Al4InP2As3 (Cm), (0 1 0) face, 4.0 Å film by DFT-LDA -> electron affinity 3.82 eV
Sc4ZnC2Bi (P-6m2), (11-20) face, 8.4 Å film by HSE06 hybrid DFT -> calculated energy band gap 0.00 eV